{"formula": "orthorhombic La₃RhO₇", "sg": "Cmcm, orthorhombic", "xc": "DFT (r2SCAN)", "B/G": 2.20, "longitudinal wave velocity [km s⁻¹]": 5.40, "shear wave velocity [km s⁻¹]": 2.87, "average sound velocity [km s⁻¹]": 3.21, "Debye temperature (Θ_D) [K]": 393, "minimum lattice thermal conductivity κ_min [W/m-K]": 1.0}
{"formula": "monoclinic Mg₃In₃Ga₂", "sg": "C2/m, monoclinic", "xc": "DFT (r2SCAN)", "partial DOS of In 5s states at E_F per eV and In atom": 0.13, "partial DOS of In 5p states at E_F per eV and In atom": 0.37, "partial DOS of Ga 4s states at E_F per eV and Ga atom": 0.14, "partial DOS of Ga 4p states at E_F per eV and Ga atom": 0.34}
{"formula": "monoclinic Sr₂CrAmO₆", "sg": "P2₁/c, monoclinic", "xc": "r²SCAN+U", "absolute value of the spin moment μ_S at the Cr site (SOC included) [μB]": 2.34, "absolute value of the spin moment μ_S at the Am site (SOC included) [μB]": 3.85, "net spin magnetisation including spin-orbit coupling [μB per formula unit]": 6.85}
{"formula": "TiCo2Pd", "sg": "P4/mmm", "xc": "DFT (r2SCAN)", "titanium site moment [μB]": -0.68, "cobalt site moment [μB]": 1.50}
{"formula": "rhombohedral Cs₃Cu₃As₂", "sg": "R3̄m, rhombohedral", "xc": "r²SCAN+rVV10 shifted to the HSE06 gap", "calculated absorption edge offset above E_g [eV]": 0.06, "threshold energy for direct absorption of 10 per micrometer [eV]": 2.55, "linear absorption coefficient (direct transitions, 589 nm) [per μm]": 1.4, "ideal solar cell efficiency η (thickness L = 0.5 μm, direct absorption) [%]": 19.8}
{"formula": "CsKO", "sg": "R3m", "xc": "r²SCAN+rVV10", "mean atomic volume [Å^3/atom]": 26.9}
{"formula": "trigonal CsK₂Ho(PO₄)₂", "sg": "P3̄m1, trigonal", "xc": "DFT (r2SCAN)", "avg. Bader vol. (Cs) [Å3]": 32.5, "avg. Bader vol. (K) [Å3]": 18.9, "avg. Bader vol. (Ho) [Å3]": 12.9, "avg. Bader vol. (P) [Å3]": 2.8, "avg. Bader vol. (O) [Å3]": 16.4}
{"formula": "monoclinic Na₃AsSO₃·7H₂O", "sg": "P2₁, monoclinic", "xc": "DFT (r2SCAN)", "energy above hull (E_hull) [meV per atom]": 0.0, "cohesion energy [eV per atom]": 3.64, "volumetric mass density [g/cm^3]": 2.00}
{"formula": "tetragonal YPdSn₂", "sg": "P4/nmm, tetragonal", "xc": "DFT (r2SCAN)", "partial DOS of Y 4d states at E_F per eV and Y atom": 0.42, "partial DOS of Pd 4d states at E_F per eV and Pd atom": 0.15, "partial DOS of Sn 5s states at E_F per eV and Sn atom": 0.050, "partial DOS of Sn 5p states at E_F per eV and Sn atom": 0.22}
{"formula": "tetragonal LaSc₄In₅", "sg": "P4/mmm, tetragonal", "xc": "DFT (r2SCAN)", "avg. Bader vol. (La) [Å3]": 25.6, "avg. Bader vol. (Sc) [Å3]": 13.6, "avg. Bader vol. (In) [Å3]": 31.8}
{"formula": "C14H10Cl2Cu2N4", "sg": "P21/c", "xc": "r²SCAN+rVV10", "nearest-neighbour bond length d(C–H) [Å]": 1.08, "nearest-neighbour bond length d(C–N) [Å]": 1.33, "NN C–C separation [Å]": 1.38, "nearest-neighbour bond length d(Cu–N) [Å]": 1.93, "nearest-neighbour bond length d(Cu–Cl) [Å]": 2.29}
{"formula": "monoclinic Ag₂ZnGa₅", "sg": "C2/m, monoclinic", "xc": "DFT (r2SCAN)", "L*": 92, "a* coordinate in CIELAB color space": 0.00, "b* value": 0.00, "C*": 0.00}
{"formula": "rhombohedral Ba₃Y₃ScSe₈", "sg": "R3̄m, rhombohedral", "xc": "r²SCAN+rVV10", "ΔH_f [eV per atom]": -2.20}
{"formula": "tetragonal Gd₅Mg₃", "sg": "P4/mmm, tetragonal", "xc": "DFT (r2SCAN)", "free-carrier plasma energy without interband screening [eV]": 2.88, "lowest principal unscreened plasma frequency [eV]": 1.23, "lowest plasmon excitation energy [eV]": 11.66, "−ε_1/ε_2 at 633 nm": 0.12, "total solar absorptance of an opaque surface [%]": 44, "fraction of daylight transmitted by a 10-nm-thick film [%]": 28}
{"formula": "cubic strontium yttrium ruthenate", "sg": "Fm3̄m, cubic", "xc": "DFT (r2SCAN)", "mean atomic spin moment of ruthenium including its induced spin density [μB]": 2.87}
{"formula": "hexagonal Zr₃NiIr₂Zn₃", "sg": "P6̄2m, hexagonal", "xc": "DFT (r2SCAN)", "Bader partial charge averaged over Zr sites [e]": 1.67, "Bader partial charge averaged over Ni sites [e]": -0.86, "Bader partial charge averaged over Ir sites [e]": -1.92, "Bader partial charge averaged over Zn sites [e]": -0.11}
{"formula": "tetragonal Ni₂O(SO₄)", "sg": "I4₁/amd, tetragonal", "xc": "r²SCAN+U", "maximum spin moment within an atomic sphere [μB]": 1.69, "mean spin splitting ⟨ΔE_s⟩ of the filled bands (topmost 1 eV) [eV]": 0.122, "mean spin-splitting energy over the first 1 eV of the unoccupied bands [eV]": 0.13, "energy difference E_non-AM − E_AM between the most stable non-altermagnetic and altermagnetic orders [meV per magnetic atom]": 0.5}
{"formula": "tetragonal SrSc₄", "sg": "I4/mmm, tetragonal", "xc": "DFT (r2SCAN)", "plasma frequency ω_p [eV]": 1.79, "RMS Fermi velocity [×10⁵ m/s]": 2.89, "interconnect figure of merit ρλ [×10⁻¹⁶ Ω m²]": 46.1, "minimum plasma frequency [eV]": 0.36, "highest plasma frequency ω_p in any direction [eV]": 2.18, "resistivity scaling figure of merit ρλ for the best axis [×10⁻¹⁶ Ω m²]": 31.1}
{"formula": "rhombohedral Ba₃Pd₇Sn₂", "sg": "R3̄m, rhombohedral", "xc": "DFT (r2SCAN)", "avg. Bader vol. (Ba) [Å3]": 25.0, "avg. Bader vol. (Pd) [Å3]": 21.8, "avg. Bader vol. (Sn) [Å3]": 19.2}
{"formula": "triclinic CaAuF₆", "sg": "P1̄, triclinic", "xc": "DFT (r2SCAN)", "Curie–Weiss temperature [K]": -105}
{"formula": "orthorhombic Nb₅Sb", "sg": "Cmmm, orthorhombic", "xc": "DFT (r2SCAN)", "NN Nb–Nb separation [Å]": 2.84, "nearest-neighbour bond length d(Nb–Sb) [Å]": 2.89}
{"formula": "L12 zirconium trialuminide", "sg": "Pm3̄m, cubic", "xc": "DFT (r2SCAN)", "interband contribution to ε_2 at 0.5 eV": 39, "interband contribution to ε_2 at 0.75 eV": 36, "interband contribution to ε_2 at 1 eV": 20, "interband contribution to ε_2 at 1.25 eV": 16, "interband contribution to ε_2 at 1.5 eV": 13, "interband contribution to ε_2 at 2 eV": 12}
{"formula": "C24H22Cl2CoN6O2", "sg": "P-1", "xc": "r²SCAN+rVV10", "ΔE to next VB (same spin) [eV]": 0.03, "separation of the valence-band edges of the two spin channels [eV]": 0.32}
{"formula": "Na4P2O7", "sg": "P212121", "xc": "DFT (r2SCAN)", "electron effective mass for density of states calculations [m0]": 0.55, "effective DOS N_c (T = 300 K) [cm^-3]": 1e+19, "splitting between the lowest and second-lowest conduction bands [eV]": 0.62, "hole mass [m0]": 24, "valence band DOS mass [m0]": 24, "effective DOS N_v (T = 300 K) [cm^-3]": 3e+21}